PBEsol at r2SCAN's lattice gives the Vac_Cd–P_Te complex in cadmium(II) telluride (q = -2, C3v) a mean distance from P to 3 Cd neighbours (for the defect's P, 64-site cell, one k-point) of 2.515 Å.